Simulation summary

- clean alpha-phase Al2O3(0001) substrate after SiH2 adsorption, coverage 0.73 × 10¹⁴ cm⁻², molecular state: RPBE-D3//r2SCAN+rVV10 (remark: not checked against measurements; at best metastable, as a reacted form is lower in r2SCAN+rVV10) ΔE_ads (negative means binding) -2.24 eV
- the gas-phase dissociative electron attachment e⁻ + InCl2(NH2) → InCl2 + NH2⁻: PBE0-D3(BJ)//ωB97X-D3(BJ) (remark: not checked against measurements) Eth (thermochemical, 0 K) 2.24 eV
- cubic RuAl (ruthenium aluminide) in Pm-3m, vacancy-assisted Si migration, occupying the Al lattice site, associated with a missing Al atom: DFT (r2SCAN) (remark: not checked against measurements; a structure wasn't relaxed in its final electronic state; an upper bound; activation energies built on it missed their lab check) migration barrier in all three dimensions 3.27 eV, highest saddle-point energy for solute jumps, relative to the most stable solute–vacancy pair 2.86 eV
- amorphous HfO2 surface with OH at an areal density of 6.7 nm⁻², surface Hf atom (bonded to 6 O, and to F of the adsorbate; 3.1 Å below the adsorbate-free surface's top heavy atom) beside intact adsorbed WF6, coverage 0.84 × 10¹⁴ cm⁻²: r2SCAN+rVV10 (remark: one small patch, and a learned potential made the glass; partly dissociated, with a bond stretched by over 18%; a bond of the surface opens) distance from Hf to its nearest bonded O neighbour 2.04 Å, distance from Hf to its farthest bonded O neighbor 2.26 Å, interatomic distance of the Hf-F bond (substrate to adsorbate) 2.13 Å
- GaN in the flat-layer P6_3/mmc-type hexagonal structure (planarity imposed), with Zn on 25% and Si on 25% of cation sites, fully relaxed, single Ga24Zn12Si12N48 SQS: DFT (r2SCAN) (remark: not checked against measurements) unit-cell dimension a 3.252 Å, c-axis lattice parameter 4.694 Å
- InP (indium phosphide), Nb dopant on an In site (NbIn), neutral defect with 2 unpaired electrons, concentration 1 × 10²⁰ cm⁻³: HSE06 (partly with r2SCAN force constants) + T-matrix and Boltzmann transport (remark: the same calculation in r2SCAN missed its lab check; leaves out scattering by the defect's spin or reorientation; from a small supercell, whose images affect the defect strongly) decrease in the lattice contribution to the thermal conductivity at room temperature 38 %, defect contribution to the thermal resistivity at room temperature 8.6 m K/kW
- the superlattice extrinsic stacking fault on (1 1 1) with displacement vector 1/3[-1 -1 2] on each of two planes in L12 Al3Li: RPBE (remark: not checked against measurements) stacking fault energy 0.088 J/m²
- the gas-phase reaction GaH3(PH3) → GaH3 + PH3: a collision-limit estimate on ωB97M-V//PBE0-D3(BJ) (remark: not checked against measurements) maximum possible log10 k∞ at 200 °C, k∞ in s⁻¹ 11.4, maximum possible log10 k∞ at 300 °C, k∞ in s⁻¹ 12.1, maximum possible log10 k∞ at 400 °C, k∞ in s⁻¹ 12.7
- non-crystalline InGaZnO4 formed by cooling at 3 kelvin per picosecond, sample 1, generated by quenching, no defect introduced: HSE06 ΔSCF on r2SCAN geometries (remark: such values missed their lab check; a learned potential made the glass) Δ[EB(O 1s) − EB(In 3d)] (mean binding energies, relative to crystalline In2O3) 0.09 eV, Δ(ΔBE) vs. crystalline β-Ga2O3 (mean O 1s BE minus mean Ga 2p BE) -0.28 eV, Δ[EB(O 1s) − EB(Zn 2p)] (mean binding energies, relative to crystalline ZnO) -0.33 eV
- GaN (space group P6_3mc) doped with 6.1×10²⁰ cm⁻³ of Ge replacing 1.39% of the N atoms, neutral dopants in a periodic supercell, undoped r2SCAN lattice parameters, without SOC: LAK on r2SCAN geometries (remark: not checked against measurements; one dopant per cell can't show mixed charge states) free-carrier-to-dopant ratio n_free/N_dop (carriers in host bands) 0.00
- wurtzite AlN with Sc on 41.7% of the cation sites, (0001) film at +1% biaxial strain, one quasi-random Al28Sc20N48 cell: DFT (r2SCAN) (remark: the same calculation in r2SCAN+rVV10 missed its lab check) high-frequency relative permittivity ε∞ perpendicular to c 5.14, ion-clamped dielectric constant parallel to c 5.43
- the first transition state in the aqueous cleavage of the Si-N bond of Si(OH)3-NHSiH3 (a cluster model of silicon nitride) by H2F3⁻, 3 further explicit waters, etchant at 1 mol/L, associative path; at this point: Si-F forms: B3LYP-D4/C-PCM Si–N distance to the leaving group 1.843 Å, abs(ν_imag) 107 cm^-1, r(Si–F, forming) 2.508 Å, bond angle between the attacking and departing groups 174 °
- the gas-phase reaction B(OMe)3 + HF → BF(OMe)2 + MeOH: ωB97M(2)//PBE0-D3(BJ) (remark: not checked against measurements) enthalpy of reaction at 298 K -10.0 kJ mol⁻¹
- amorphous indium gallium zinc oxide with an atomic ratio of In:Ga:Zn = 1:4:1, O atom (bonded to 2 In and 1 Ga; 2.91 Å from the defect) at an O vacancy holding one H (charge +1; as H on metal; the missing O was bonded to 1 In and 2 Ga; nearest metals Zn at 2.0 Å, In at 2.3 Å, Ga at 2.7 Å, Ga at 3.1 Å and Ga at 3.4 Å): DFT (r2SCAN) (remark: such values missed their lab check; a learned potential made the glass; includes a lasting rearrangement of the glass) ¹⁷O NMR quadrupolar coupling parameter C_Q 5.18 MHz, electric-field-gradient (EFG) asymmetry η 0.09
- wz-GaN with a cation-site Lu concentration of 33.3%, film orientation (0001), -1% biaxial strain, Ga32Lu16N48 simulation cell, one quasi-random structure: r2SCAN+rVV10 (remark: not checked against measurements) κ⊥ (static, perpendicular to c, fixed strain) 10.26, static dielectric tensor component ε33 at fixed strain 12.35
- aqueous [Si(C9H6NO)(OH)3] complex, trigonal bipyramidal, singlet, ligand bound by 1 phenolic O and 1 ring N; ligand, in any protonation state: 8-hydroxyquinolinate: B3LYP-D4/C-PCM with no outer waters bond length from Si to the ligand's phenolic O 1.728 Å, d(Si–N_ring) 2.021 Å, shortest distance from Si to a coordinated hydroxide oxygen 1.666 Å, longest Si–OH bond 1.706 Å